First-principles data

1. TiI₄···SiH₃ pre-reaction complex for gas-phase abstraction leading to TiI₃ + SiH₃I, in the doublet electronic state: ωB97X-D3(BJ) molar entropy at 298 K and 1 bar referenced to the isolated reactants -99.1 J/(mol K), Hirshfeld charge of the first reactant fragment 0.06 e, summed atomic spin populations Σρ_spin of the reactant 1 fragment 0.06
2. the reactant complex of the gas-phase silylation RuCl2(CO)3 + Si2H6 → Ru(SiH3)Cl(CO)3 + SiH3Cl, singlet: ωB97X-D3(BJ) molar entropy at 298 K and 1 bar referenced to the isolated reactants -169.1 J/(mol K), length of the additional Ru-H bond between the two reactants 1.74 Å, MBO(Ru–H) for the additional bond between reactants 1 and 2 0.37, Hirshfeld charge of the first reactant fragment 0.00 e
3. the product complex of the gas-phase ligand exchange MoF5 + Al(CH3)2Cl → MoClF4 + Al(CH3)2F, doublet: ωB97X-D3(BJ) (ωB97X-V for some structures) molar entropy at 298 K and 1 bar referenced to the isolated reactants -194.7 J/(mol K)
4. the product complex of the gas-phase ligand exchange Ni(CH2CHCH2)Cp + SiH2Cl2 → NiCpCl + SiH2ClCH2CHCH2, singlet: ωB97X-D3(BJ) molar entropy at 298 K and 1 bar referenced to the isolated reactants -176.1 J/(mol K), Hirshfeld charge of the first reactant fragment 0.25 e
5. exit-channel complex of the gas-phase RuOF₄ + SiH₃ → RuOF₃ + SiH₃F abstraction, in the doublet electronic state: ωB97X-D3(BJ) molar entropy at 298 K and 1 bar referenced to the isolated reactants -115.4 J/(mol K), Hirshfeld charge of the first reactant fragment -0.27 e, summed atomic spin populations Σρ_spin of the reactant 1 fragment 1.00
6. ligand-exchange intermediate for Ir(CH₂CHCH₂)(CO)₃(g) + AlH₃(g) → IrH(CO)₃(g) + AlH₂(CH₂CHCH₂)(g), singlet, both breaking and forming bonds present, off the reaction path: ωB97X-D3(BJ) molar entropy at 298 K and 1 bar referenced to the isolated reactants -152.7 J/(mol K), length of the additional Ir-Al bond between the two reactants 3.00 Å, MBO(Ir–Al) for the additional bond between reactants 1 and 2 0.16, Hirshfeld charge of the first reactant fragment 0.09 e
7. complex of AlH(CH₃)₂ with atomic chlorine that precedes the gas-phase abstraction yielding AlH(CH₂)(CH₃) and HCl, in the doublet electronic state: ωB97X-D3(BJ) molar entropy at 298 K and 1 bar referenced to the isolated reactants -99.9 J/(mol K), length of the additional Al-Cl bond between the two reactants 2.12 Å, MBO(Al–Cl) for the additional bond between reactants 1 and 2 1.10, Hirshfeld charge of the first reactant fragment 0.26 e, summed atomic spin populations Σρ_spin of the reactant 1 fragment 0.97
8. reactant complex of the gas-phase protolysis Cu(iPr-amd) + HCOOH → Cu(HCOO) + HiPr-amd, singlet; HiPr-amd: N,N'-diisopropylacetamidine, iPr-amd: N,N'-diisopropylacetamidinate: ωB97X-D3(BJ) molar entropy at 298 K and 1 bar referenced to the isolated reactants -173.7 J/(mol K), Hirshfeld charge of the first reactant fragment -0.15 e